DFT results

crystal, symmetry, system, method, remark, ordinary weak-field Hall coefficient at 295 K (negative if electron-like) [×10⁻¹⁰ m³/C]
Ag2MgZn, Fm-3m, cell and coordinates from the r²SCAN meta-GGA, HSE06 + Boltzmann transport with a constant relaxation time, the same calculation in r2SCAN missed its lab check on Hall coefficients for a constant mean free path, 0.162